First-principles data

| formula | case | method | remark | initial-state Ta 4f binding-energy shift caused by the defect (one atom 1.9 Å from the defect's centre) [eV] | initial-state Hf 4f binding-energy shift caused by the defect (one atom 2.2 Å from the defect's centre, the lower in value of 2 sorts there) [eV] | initial-state Hf 4f binding-energy shift caused by the defect (one atom 2.2 Å from the defect's centre, the higher in value of 2 sorts there) [eV] | initial-state Hf 4f binding-energy shift caused by the defect (one atom 2.4 Å from the defect's centre) [eV] | initial-state O 1s binding-energy shift caused by the defect (one atom 2.6 Å from the defect's centre) [eV] | initial-state O 1s binding-energy shift caused by the defect (one atom 2.7 Å from the defect's centre) [eV] |
|---|---|---|---|---|---|---|---|---|---|
| monoclinic HfO2(001) film with TaN(001) top and bottom electrodes | C on O's site (2.2 Å into the monoclinic HfO2(001) from the electrode's outer plane; nearest its centre are C at 0.0 Å, Ta at 1.9 Å and Hf at 2.2 Å) in a stack | PBEsol on r²SCAN geometries | atoms' shifts narrowly missed their lab check; one small model of the interface; the stack has a lower, rebuilt form | -0.69 | -0.53 | -0.37 | -0.07 | -0.10 | -0.15 |